DFT results

r2SCAN+D3(BJ) predicts that InAl5As3P3 [P3m1] (-2% biaxial strain in the (0001) plane) has an atomic volume of 22 Å^3/atom.
GGA-PBEsol predicts that CaNi₄O₈ [R3̄m, no. 166] (-0.5% uniaxial strain along [0001]) (remark: without LO-TO splitting) has a highest phonon wavenumber at q = 0 (without LO–TO splitting) of 608 cm^-1.
HSE06 predicts that ScZnNiIn [F-43m] (remark: without LO-TO splitting) has a highest phonon wavenumber at q = 0 (without LO–TO splitting) of 239 cm^-1.
PET-OMat-S (machine-learned potential) predicts that CdCN2 [R-3m] (-0.75% uniaxial strain along [1-100]) has an E(ε) − E(0) of 0.190 meV/atom and an applied uniaxial stress (σ > 0 for tension) of -0.599 GPa.
PBEsol+D3 gives Mg₄Se₃O [Pm3̄m, no. 221] a calculated band gap of 1.5 eV.
In the lab, unstrained HfO2 (phase not stated) shows a density of 10.2 g/cm³. r²SCAN gives tetragonal HfO₂ (-2.4% biaxial strain in the (100) plane) a c-axis lattice parameter of 5.078 Å, a ρ of 10.81 g/cm^3, an average nearest-neighbor distance of 2.058 Å, a distance from oxygen to the closest atom in its first coordination shell of 2.045 Å, a distance from oxygen to the furthest atom in its first coordination sphere of 2.086 Å and a strain perpendicular to the (100) plane of 1.974 %.
r²SCAN predicts that Mn₂InAl [P4/mmm, no. 123] (on the lattice of Mn2InGa) (remark: doubtful; without LO-TO splitting) has a highest phonon wavenumber at q = 0 (without LO–TO splitting) of 270 cm^-1.
HSE06 gives Mg4SnZnO6 [C2/m] an E_f of -2.1 eV atom⁻¹.